Simulation summary

According to r²SCAN, ScGaMoO6 (space group P4_2nm) (remark: signs depend on the cell's orientation) has a second-harmonic coefficient (d33) of -7.93 pm/V and a second-harmonic coefficient (d31) of -5.19 pm/V.
At the r²SCAN level, tetragonal Na3SbS4 (space group P-421c) (remark: signs depend on the cell's orientation) shows a second-harmonic coefficient (d14) of -14.1 pm/V.
At the r²SCAN level, KPrSiS4 (space group P21) (remark: signs depend on the cell's orientation) shows a second-harmonic coefficient (d22) of 2.06 pm/V, a second-harmonic coefficient (d16) of -1.72 pm/V, a second-harmonic coefficient (d23) of -1.38 pm/V and a second-harmonic coefficient (d14) of 0.46 pm/V.
According to r²SCAN, Nb2Te3O11 (space group P21212) (remark: signs depend on the cell's orientation) has a second-harmonic coefficient (d14) of 0.55 pm/V.
According to r²SCAN, kurgantaite (SrCaB5O9Cl·H2O) (remark: signs depend on the cell's orientation) has a second-harmonic coefficient (d22) of 1.02 pm/V, a second-harmonic coefficient (d33) of 0.94 pm/V, a second-harmonic coefficient (d11) of 0.86 pm/V, a second-harmonic coefficient (d31) of -0.72 pm/V, a second-harmonic coefficient (d13) of -0.52 pm/V and a second-harmonic coefficient (d12) of -0.48 pm/V.
According to r²SCAN, ZnO (space group P3m1) (remark: signs depend on the cell's orientation) has a second-harmonic coefficient (d33) of -23.8 pm/V, a second-harmonic coefficient (d31) of 10.1 pm/V and a second-harmonic coefficient (d22) of 0.02 pm/V.
According to r²SCAN, AsS2 (space group C2) (remark: signs depend on the cell's orientation) has a second-harmonic coefficient (d22) of -77.1 pm/V, a second-harmonic coefficient (d16) of 19.5 pm/V, a second-harmonic coefficient (d14) of -4.41 pm/V and a second-harmonic coefficient (d23) of -3.08 pm/V.
According to r²SCAN, TlTbP2Se6 (space group P21) (remark: signs depend on the cell's orientation) has a second-harmonic coefficient (d22) of 39.5 pm/V, a second-harmonic coefficient (d23) of 11.0 pm/V, a second-harmonic coefficient (d16) of 3.69 pm/V and a second-harmonic coefficient (d14) of -1.97 pm/V.
According to r²SCAN, monoclinic Ga2S3 (space group Cc) (remark: signs depend on the cell's orientation) has a second-harmonic coefficient (d33) of -18.6 pm/V, a second-harmonic coefficient (d31) of 8.02 pm/V, a second-harmonic coefficient (d32) of 5.81 pm/V, a second-harmonic coefficient (d13) of -1.82 pm/V, a second-harmonic coefficient (d11) of 0.16 pm/V and a second-harmonic coefficient (d12) of -0.03 pm/V.
According to r²SCAN, BaAg2GeTeS3 (space group P1) (remark: signs depend on the cell's orientation) has a second-harmonic coefficient (d22) of -29.6 pm/V, a second-harmonic coefficient (d11) of -17.1 pm/V, a second-harmonic coefficient (d31) of -16.1 pm/V, a second-harmonic coefficient (d33) of -15.2 pm/V, a second-harmonic coefficient (d32) of 13.7 pm/V and a second-harmonic coefficient (d23) of 13.2 pm/V.
According to r²SCAN, Na2Ga2GeS6 (space group Fdd2) (remark: signs depend on the cell's orientation) has a second-harmonic coefficient (d31) of 4.83 pm/V, a second-harmonic coefficient (d32) of -3.25 pm/V and a second-harmonic coefficient (d33) of 1.82 pm/V.
According to r²SCAN, GaPSe3S (space group P1) (remark: signs depend on the cell's orientation) has a second-harmonic coefficient (d14) of 38.1 pm/V, a second-harmonic coefficient (d31) of -21.3 pm/V, a second-harmonic coefficient (d32) of 18.2 pm/V, a second-harmonic coefficient (d22) of 11.0 pm/V, a second-harmonic coefficient (d13) of 10.5 pm/V and a second-harmonic coefficient (d11) of 9.54 pm/V.
According to r²SCAN, Mg2AsPO7 (space group Cm) (remark: signs depend on the cell's orientation) has a second-harmonic coefficient (d31) of 0.33 pm/V, a second-harmonic coefficient (d33) of -0.32 pm/V, a second-harmonic coefficient (d32) of 0.28 pm/V, a second-harmonic coefficient (d13) of -0.21 pm/V, a second-harmonic coefficient (d11) of 0.09 pm/V and a second-harmonic coefficient (d12) of -0.01 pm/V.
According to r²SCAN, Cu3GaAl2Se6 (space group C2) (remark: signs depend on the cell's orientation) has a second-harmonic coefficient (d16) of -17.9 pm/V, a second-harmonic coefficient (d23) of 16.3 pm/V, a second-harmonic coefficient (d14) of -3.51 pm/V and a second-harmonic coefficient (d22) of -1.46 pm/V.
According to r²SCAN, InSbSe3 (space group Cmc2_1) (remark: signs depend on the cell's orientation) has a second-harmonic coefficient (d33) of 90.7 pm/V, a second-harmonic coefficient (d31) of -87.9 pm/V and a second-harmonic coefficient (d32) of 10.0 pm/V.
At the r²SCAN level, In2S3 (space group I4_1md) (remark: signs depend on the cell's orientation) shows a second-harmonic coefficient (d33) of 8.69 pm/V and a second-harmonic coefficient (d31) of -2.05 pm/V.
According to r²SCAN, CaAu2GeS4 (space group I222) (remark: signs depend on the cell's orientation) has a second-harmonic coefficient (d14) of -8.75 pm/V.
At the r²SCAN level, Na6Pb3P4S16 (space group R3m) (remark: signs depend on the cell's orientation) shows a second-harmonic coefficient (d22) of -16.8 pm/V, a second-harmonic coefficient (d33) of -12.6 pm/V and a second-harmonic coefficient (d31) of -5.92 pm/V.
At the r²SCAN level, Ag3(PF6)F2 (space group C222) (remark: signs depend on the cell's orientation) shows a second-harmonic coefficient (d14) of 0.23 pm/V.
According to r²SCAN, Hf2(AsO4)2(SO4) (space group Cc) (remark: signs depend on the cell's orientation) has a second-harmonic coefficient (d11) of 0.29 pm/V, a second-harmonic coefficient (d12) of -0.18 pm/V, a second-harmonic coefficient (d13) of 0.13 pm/V, a second-harmonic coefficient (d31) of 0.11 pm/V, a second-harmonic coefficient (d32) of -0.09 pm/V and a second-harmonic coefficient (d33) of 0.02 pm/V.
According to r²SCAN, Ba2In2O5 (space group I-42m) (remark: signs depend on the cell's orientation) has a second-harmonic coefficient (d14) of 8.96 pm/V.
At the r²SCAN level, SrY4Si3O13 (space group P6_3) (remark: signs depend on the cell's orientation) shows a second-harmonic coefficient (d31) of 0.13 pm/V and a second-harmonic coefficient (d33) of -0.11 pm/V.
According to r²SCAN, SrBi2Ta2O9 (space group Cmc2_1) (remark: signs depend on the cell's orientation) has a second-harmonic coefficient (d33) of 3.44 pm/V, a second-harmonic coefficient (d32) of -2.20 pm/V and a second-harmonic coefficient (d31) of -0.10 pm/V.
According to r²SCAN, In2SeS2 (space group I4_1md) (remark: signs depend on the cell's orientation) has a second-harmonic coefficient (d33) of 9.77 pm/V and a second-harmonic coefficient (d31) of -1.54 pm/V.